According to r²SCAN, SiO2 (silicon dioxide) (P41212, No. 92) (α-cristobalite, uniaxial tension along [001], other stresses relaxed) (remark: past the first instability in r2SCAN) has a deformation energy ΔE at 30% strain in tension of 271.0 meV per atom, a deformation energy ΔE at 32.5% strain in tension of 334.0 meV per atom, a deformation energy ΔE at 35% strain in tension of 404.9 meV per atom, a deformation energy ΔE at 37.5% strain in tension of 482.8 meV per atom, a deformation energy ΔE at 40% strain in tension of 568.5 meV per atom and a deformation energy ΔE at 42.5% strain in tension of 661.7 meV per atom. According to RPBE//rev-vdW-DF2, the reaction MoCp(CO)2(NO)* → MoCp(CO)2* + NO* on Mo(110) precovered with 9.1 CO per nm² (cell cross-section 1.75 nm^2) (remark: an adsorbed state may be short-lived; the barrier may be too high, as the path starts above the reactants' lowest state; the saddle has no imaginary mode on a rigid slab; a lower path, on which other bonds change too, may exist) has an energy barrier for the surface reaction from the adsorbed initial state of 1.89 eV. According to LAK with a full core hole on r2SCAN geometries, an O atom (of a hydroxyl; neighbours Zn at 1.99 Å (which has 4 O), Ga at 2.01 Å (4 O), Zn at 2.25 Å (4 O); H at 0.992 Å; 0.99 Å from the defect) at interstitial H (charge +1; as a hydroxyl; nearest metals Zn at 2.4 Å, Ga at 2.4 Å, Zn at 2.6 Å, In at 2.7 Å and Ga at 3.3 Å) in non-crystalline In–Ga–Zn oxide with [In]:[Ga]:[Zn] = 1:1:4 (broadening of 1 eV, energy axis shifted so the ZnO peak matches experiment) (remark: not checked against measurements; a learned potential made the glass; includes a lasting rearrangement of the glass) has an O K-edge XAS peak cross-section (1st of 2 peaks) of 1.71 Mb and a cross section at the 2nd of 2 maxima in the O K-edge NEXAFS of 0.40 Mb. According to RPBE//rev-vdW-DF2, acac ligand detachment from Ir(acac)3* to give Ir(acac)2* + acac* on Ir(211) with B preadsorbed at 2.2 × 10¹⁴ atoms/cm² (1.82 nm² cell, acac: acetylacetonate) (remark: DFT didn't follow the whole path; the clean surface's value is doubtful) has a change in apparent activation energy relative to the clean surface, both measured from the gas phase of -0.11 eV.